Simulation summary

amorphous HfO2 between TiN(111) electrodes with 5.2 more O per nm², mean line of the regular Hf atoms 3 to 5.5 Å from the metal in the amorphous HfO2 in a stack / PBEsol on r2SCAN geometries (remark: one small model of the interface; the stack has a lower, rebuilt form; the frozen core made Hf's shifts 21% too large in test molecules) / atom-to-atom standard deviation σ of the Hf 4f chemical shift (initial state) 0.33 eV